formula	space group	system	functional	remark	enthalpy difference with respect to the P42/mnm structure [meV per atom]
CSe2	P42/mnm	at 4 GPa, started as P41212	PET-MAD-S 1.6 (machine-learned potential)	doubtful: it includes the strain energy of another functional's geometry	-19.14